Computed values

transition-state theory on ωB97M-V//r2SCAN+rVV10 run on OH-terminated monoclinic HfO₂(-111) (2.3 terminal and 2.3 bridging OH nm⁻²), reaction O-H* + RuO4 → O-RuO3(OH)*, 1.31 nm² slab cell, gas phase at 10 Pa (remark: r2SCAN+rVV10 missed its lab check on sticking probabilities; a lower path may exist; its electronic state is in doubt; the adsorbed and transition states count from slightly different forms of the surface; the reference surface relaxed to a lower form; the surface rearranged as it relaxed) finished: Arrhenius activation energy E_a with the adsorbed state as initial state, T = 250 °C = 1.22 eV, log10 of the rate constant from the adsorbed state in s⁻¹ at 250 °C = 1.4, log10 of the one-way (forward) rate per site in s⁻¹ at 250 °C, with no reverse reaction = -2.3
transition-state theory on r2SCAN+rVV10 run on pristine (100) surface of TiN, reaction Co(iPr-amd)2 → C16H33CoN4* + H* (by C-H scission, with the H going to the surface's N; Co(iPr-amd)2 = bis(N,N'-diisopropylacetamidinato)cobalt), 1.78 nm² slab cell, gas phase at 10 Pa (remark: this method missed its lab check on sticking probabilities; the adsorbed molecule has a nearly broken bond) finished: Arrhenius activation energy E_a with the adsorbed state as initial state, T = 250 °C = 1.24 eV, log₁₀ of the Arrhenius prefactor for the surface reaction starting from the adsorbed state, in s⁻¹, at 250 °C = 11.4, log10 of the rate constant from the adsorbed state in s⁻¹ at 250 °C = -0.5, log10 of the one-way (forward) rate per site in s⁻¹ at 250 °C, with no reverse reaction = -0.7
transition-state theory on rev-vdW-DF2//r2SCAN+rVV10 run on amorphous SiO₂ film surface with an areal OH density of 4.1/nm², reaction O-H* + Ru(EtCp)2 → O-Ru(EtCp)* + EtCpH (Ru(EtCp)2 = bis(ethylcyclopentadienyl)ruthenium) at a full inhibitor layer of (tert-butyl)(dimethylamino)dimethylsilane (bound by SiMe2(tBu)(NMe2) + H* → SiC6H15* + C2H7N; 2.1 per nm²), 1.45 nm² slab cell, gas phase at 10 Pa (remark: not checked against measurements; an unconfirmed saddle; one patch of a glass that a learned potential made; the slab has a lower form; with estimated vibrations) finished: Arrhenius activation energy E_a with the adsorbed state as initial state, T = 250 °C = 2.45 eV, log10 of the rate constant from the adsorbed state in s⁻¹ at 250 °C = -12.6, log10 of the reactive sticking coefficient at 250 °C = -24.5
transition-state theory on optB88-vdW//r2SCAN+rVV10 run on bare copper(111), reaction Hf(MeCp)2Me2 → C14H19Hf* + H* (by C-H scission; Hf(MeCp)2Me2 = dimethylbis(methylcyclopentadienyl)hafnium) at a full inhibitor layer of butanethiol (bound by BuSH → C4H9S* + ½ H2; 6.1 per nm²), 1.48 nm² slab cell, gas phase at 10 Pa (remark: not checked against measurements; a surface atom is drawn up, over an unknown barrier; from a constrained structure, not a true saddle; with estimated vibrations) finished: Arrhenius activation energy E_a with the adsorbed state as initial state, T = 250 °C = 3.61 eV, log10 of the rate constant from the adsorbed state in s⁻¹ at 250 °C = -20.7, log10 of the reactive sticking coefficient at 250 °C = -33.6